Simulation summary

At the DD-RSH-CAM + a hydrogenic model with r2SCAN's band mass level, interstitial As in wurtzite InN [P63mc] (remark: an unsure finite-size correction; a lower state may be missing; this method missed its lab check) shows a transition level ε(+3/+2) measured from the VBM of 0.63 eV, a transition level ε(+3/+2) measured down from the CBM of 0.05 eV, a transition level ε(+2/+1) measured from the VBM of 0.66 eV, a transition level ε(+2/+1) measured down from the CBM of 0.02 eV, a transition level ε(+1/0) measured from the VBM of 0.68 eV and a transition level ε(+1/0) measured down from the CBM of 0.00 eV. At the rev-vdW-DF2 level, an adatom of Sb on free-standing monolayer InSe (remark: such values missed their lab check) shows a transition level ε(+2/+1) measured from the VBM of -0.31 eV, a transition level ε(+2/+1) measured down from the CBM of 1.77 eV, an ε(+2/+1) − E$_{vac}$ of -6.47 eV, a transition level ε(+1/0) measured from the VBM of 0.99 eV, a transition level ε(+1/0) measured down from the CBM of 0.47 eV and an ε(+1/0) − E$_{vac}$ of -5.17 eV. At the DD-RSH-CAM level, substitutional Sr on the La site (Sr$_\text{La}$) in hexagonal lanthanum oxide (remark: r2SCAN misplaces the host's 4f levels; the host's gap may be too wide; this method missed its lab check) shows a transition level ε(+2/+1) measured from the VBM of 0.90 eV, a transition level ε(+2/+1) measured down from the CBM of 5.39 eV, a transition level ε(+1/-1) measured from the VBM of 1.82 eV and a transition level ε(+1/-1) measured down from the CBM of 4.46 eV. According to HSE, interstitial O in rutile SnO2 [P42/mnm] (in its lowest form at each charge) (remark: not checked against measurements) has a transition level ε(+2/+1) measured from the VBM of 0.35 eV, a pressure coefficient of ε(+2/+1) − E$_{V}$ of 5 meV/GPa and a linear pressure coefficient of E$_{CBM}$ − ε(+2/+1) of 50 meV/GPa. According to r²SCAN, interstitial oxygen in amorphous indium zinc oxide (In:Zn = 1:2) (at a site where it rests at charge 0 as a peroxide ion, with O bonded to Zn at 2.05 Å, Zn at 2.05 Å, Zn at 2.09 Å, and O bonded to Zn at 2.04 Å, In at 2.19 Å) (remark: a learned potential made the glass; not checked against measurements, and a related check on crystals missed; one site in one model) has a transition level ε(0/-2) measured from the VBM of 0.38 eV. According to r²SCAN, interstitial C in 4H-SiC [P63mc] (net spin 0 μB at charge +2 and 1 μB at charge +1) (remark: this method missed its lab check) has a transition level ε(+2/+1) measured from the VBM of 0.65 eV and a transition level ε(+2/+1) measured down from the CBM of 1.96 eV. At the G₀W₀@r2SCAN + r2SCAN relaxation energies level, substitutional P on the Al site (P$_\text{Al}$) in CuAu-I Ga$_{0.5}$Al$_{0.5}$As (alloy with ordered site occupancies) (remark: a charge may not be stable; not converged with the cell's size; not checked against measurements) shows a transition level ε(0/-1) measured from the VBM of 1.93 eV. According to HSE, interstitial Au (Au$_\text{i}$) in monoclinic hafnium oxide [P2$_{1}$/c] (spin-polarized, total moment 0 μB at charge state +1 and 1 μB at charge state 0) (remark: one charge is never the lowest (negative U)) has a transition level ε(+1/0) measured from the VBM of 4.10 eV and a transition level ε(+1/0) measured down from the CBM of 1.62 eV.